Computed values

B2 AlFe was studied in PBEsol+DMFT, where its largest lasting moment of a d shell in the paramagnet equals 0.562 μB and its largest instantaneous moment of a d shell equals 1.726 μB.

Within PBEsol, hexagonal Cr3Hf2Ir (space group P63/mmc) is found to have a density of states within about 0.4 eV of the Fermi level of 0.932 states/eV per atom, a shear modulus (Hill average) of 83.44 GPa, a Young's modulus (Hill average) of 223.1 GPa, an elastic constant C11 of 323.7 GPa, an elastic constant C12 of 186.6 GPa and an elastic constant C13 of 166.1 GPa.

orthorhombic CuMn2Pb3Sc3 (space group Amm2) was studied in PET-OMat-S (machine-learned potential), where its shear modulus (Hill average) equals 27.94 GPa, its Young's modulus (Hill average) equals 73.85 GPa, its highest zone-centre vibration of the computed cell equals 197.1 cm⁻¹, its Poisson's ratio (Hill average) equals 0.322, its longitudinal speed of sound in a polycrystal equals 3.608 km/s and its transverse speed of sound in a polycrystal equals 1.851 km/s.

Within r²SCAN, tetragonal InPt2Sc(110) surface (space group P4/mmm) (thickness t = 7.3 Å) is found to have a density of states within about 0.2 eV of the Fermi level of 0.344 states/eV per atom.

The (001) surface of NiHfAs2 (space group Pnma) (6.5 Å film) was studied in TASK, where its density of states within about 0.2 eV of the Fermi level equals 0.545 states/eV per atom.

Phosphorus on the selenium site (site 2 of 3) in orthorhombic ordered Sn0.75Ge0.25Se (space group Pmn21) (substituted fraction x = 1/16) was studied in r²SCAN, where its lattice constant a equals 11.87 Å, its lattice constant b equals 5.937 Å, its lattice constant c equals 5.961 Å, its mean distance from the doped site to its 6 nearest neighbours equals 2.853 Å and its change in volume per atom equals -5.678 %.

Within HSE06, tetragonal MoO4Zr(110) surface (space group I41/amd) (thickness t = 3.5 Å) is found to have an electron affinity of 2.44 eV.

A neutral magnesium antisite on the antimony site in hexagonal Mg7Sb (space group P-6m2) (48-atom simulation cell, Mg-rich chemical potentials) was studied in SevenNet-0 (machine-learned potential), where its formation energy equals -0.02 eV.

Within HSE06+D3, a 2D sheet of triclinic Bi3S4Sb3Te5 (space group P1) (1 monolayer) (remark: doubtful) is found to have an ionization potential of 5.47 eV.

Within SOGGA, cubic CoGaSc2(110) surface (space group Fm-3m) (thickness t = 6.8 Å) (remark: not the ground state; doubtful: it includes the strain energy of another functional's geometry) is found to have a surface energy of 1.58 J/m².

Within LDA, cubic InPd2Zn (space group Fm-3m) is found to have a density of states within about 0.2 eV of the Fermi level of 0.358 states/eV per atom and a mean Fermi velocity of 9.815 10⁵ m/s.

Within HSE03, silver on the iridium site (next to 4 Ir and 4 Ni) in orthorhombic Ir5La2Ni5 (space group Pmmm) (doped with 20% silver) is found to have a density of states within about 0.4 eV of the Fermi level of 0.688 states/eV per atom.

hexagonal Au2InSb(11-20) surface (space group P-6m2) (thickness t = 4.3 Å) was studied in HSE06 (remark: doubtful: it includes the strain energy of another functional's geometry), where its surface energy equals 0.59 J/m².

Within PBEsol, antimony on the tellurium site (site 1 of 3) in rhombohedral Cd2Mg2SeTe3 (space group R3m) (substituted fraction x = 1/12) (remark: doubtful: the moment doesn't fit the electron count, so bands are partly filled on this k-mesh) is found to have a calculated widest gap near the Fermi level of 0.698 eV and a calculated gap between filled and empty levels of 0.000 eV.

Zr substituting for Ti in Ti2MoSb (space group P4/mmm) (1 in 16) was studied in AM05 (remark: doubtful: it includes the strain energy of another functional's geometry), where its substitution energy equals 0.24 eV.

A neutral zinc antisite on the gold site (next to 1 Zn) in rhombohedral Au2Ba6PtZn (space group R3) (30-atom simulation cell) was studied in PBEsol, where its density of states within about 0.4 eV of the Fermi level equals 0.842 states/eV per atom.

Ag9Cu (space group C2/m) was studied in EAM (force field), where its volume equals 16.6 Å³ per atom.

A neutral As vacancy (site 1 of 3) in Al6PAs5 (space group P-4m2) (48-atom cell) was studied in r²SCAN (remark: doubtful), where its net spin moment of the cell equals 1 μB.

Within PET-MAD-S 1.6 (machine-learned potential), monoclinic CGePbSi7 (space group Pm) is found to have a shear modulus (Hill average) of 50.23 GPa, a Young's modulus (Hill average) of 125.4 GPa, a highest zone-centre vibration of the computed cell of 756.1 cm⁻¹, an energy of mixing from Ge2Si7C and Pb2Si7C in the R3m structure of -2.334 meV/atom, a Poisson's ratio (Hill average) of 0.248 and a longitudinal speed of sound in a polycrystal of 6.092 km/s.

triclinic AgO6V2(100) surface (space group P-1) (thickness t = 3.5 Å) was studied in HSE06 (remark: doubtful), where its net magnetic moment equals 0.11 μB per atom.

Within MS0, orthorhombic F3HMgRb2(100) surface (space group Immm) (thickness t = 8.1 Å) (remark: doubtful: it includes the strain energy of another functional's geometry) is found to have a surface energy of 0.36 J/m².

Within BLYP, the (11-20) surface of K2AgCoH6 (space group P-3m1) (11.2 Å film) (remark: doubtful: it includes the strain energy of another functional's geometry) is found to have a surface energy of 0.25 J/m².

monoclinic Li2NiO3(010) surface (space group C2/m) (thickness t = 12.6 Å) was studied in HSE06 (remark: doubtful: differences from other cells or methods may come from unequal k-meshes, smearings or other settings), where its electron affinity equals 5.26 eV.

orthorhombic Hf2IrPd(010) surface (space group Cmcm) (thickness t = 9.6 Å) was studied in N12, where its density of states within about 0.2 eV of the Fermi level equals 0.960 states/eV per atom.

The neutral chlorine self-interstitial in trigonal Cl6LiPbRb (space group P312) (27-atom simulation cell) was studied in r²SCAN, where its calculated widest gap near the Fermi level equals 3.293 eV and its calculated gap between filled and empty levels equals 0.373 eV.

Within PBEsol, tetragonal F3HZr4 (space group I-42m) is found to have a formation energy of -1.62 eV per atom.

Within PBEsol, a neutral oxygen interstitial defect in tetragonal CaIn9Y2 (space group P4/mmm) (24-atom cell, chemical potentials of the pure elements) is found to have a formation energy of -2.56 eV.

Within WC, trigonal CSc2(10-10) surface (space group P-3m1) (thickness t = 8.5 Å) is found to have a work function of 2.73 eV.

Within PET-OMAD-S (machine-learned potential), trigonal La2Pd6Sn(10-11) surface (space group P-3m1) (thickness t = 7.7 Å) is found to have a surface energy of 1.16 J/m².

Within MS-PBEl, a neutral Pd vacancy in ZrPdIn5 (space group P4/mmm) (28-atom cell) is found to have a density of states within about 0.4 eV of the Fermi level of 0.461 states/eV per atom.

Within r²SCAN, ruthenium on the magnesium site (4-fold site) in low-pressure BMg3N3 (substituted fraction x = 1/18) is found to have a net spin moment of the cell of 4 μB.

tetragonal BaIn2IrPd(100) surface (space group P4/nmm) (thickness t = 7.0 Å) was studied in PBEsol, where its density of states within about 0.2 eV of the Fermi level equals 0.667 states/eV per atom.